Simulation summary

Compound & Space group & Functional & Electronic density of states at the Fermi level N(EF) [per eV per atom] \\
\hline
Pt3Cu & Cmmm & DFT-r2SCAN & 0.73 \\
Ti4In & Immm & DFT-r2SCAN & 0.66 \\